Calculated properties

Crystal	System	Functional	Remark	Result
surface reaction CH<sub>3</sub>N(CH)CH<sub>3</sub>(ads) + O(ads) → CH<sub>3</sub>N(C)CH<sub>3</sub>(ads) + OH(ads) on W(110)	-	r2SCAN+rVV10//rev-vdW-DF2	the same calculation in rev-vdW-DF2 missed its lab check	activation barrier from the separately adsorbed reactants 1.27 eV
InHI<sub>2</sub>⁺ → H⁺ + InI<sub>2</sub> in the gas phase	-	ωB97M-V//ωB97X-D3(BJ)	not checked against measurements	dissociation energy at 0 K 7.09 eV
atomic Sc adsorbed on Al/Sc-terminated Al3Sc(111)	-	r2SCAN+rVV10//rev-vdW-DF2	the same calculation in rev-vdW-DF2 missed its lab check	formation energy (against Sc(s)) 0.40 eV
SiMe3(NMe2) adsorbed on Ru(0001), with a quarter layer of O in hcp hollows (2×2)	coverage 0.99 per nm², intact	r2SCAN+rVV10	not checked against measurements	adsorption energy (negative if bound) -1.21 eV